Calculated properties

| crystal | case | theory | electron affinity [eV] |
|---|---|---|---|
| wurtsalt ZnZrN2(11-20) surface | d_slab = 4.9 Å | hybrid DFT (HSE06) | 1.91 |